Computed values

a free-standing (001) film of 6 cation layers cut from tetragonal (P42/nmc) HfO2 (indexed on a 3.6 × 3.6 × 5.2 Å cell, with 2 × (O added as a peroxide) on each face per 25 Å² cell) was studied in LDA on r2SCAN+rVV10 geometries (remark: not checked against measurements; the bare film is only metastable; it may have no barrier to the lower form; only metastable), where its peroxide formation energy per added O, referenced to the clean slab and O2 (negative = exothermic) equals -0.131 eV.
Within r2SCAN+rVV10, an O atom (in CHCoO2; bonded to C and Co; one of 2 alike) of the adsorbed product of the step O-Co(C5H5)* + HCOOH → O-Co(O2CH)* + CpH (earlier: CoCp2 binds at O-H and loses Cp as CpH) on α-cristobalite SiO2(101) with 4.9 Q³ silanols/nm² (coverage 0.61 per nm²) (remark: the product may have lower forms) is found to have an O-C bond distance of 1.25 Å, an O-Co bond distance of 2.05 Å and a height above the topmost non-hydrogen atom of the adsorbate-free surface of 2.7 Å.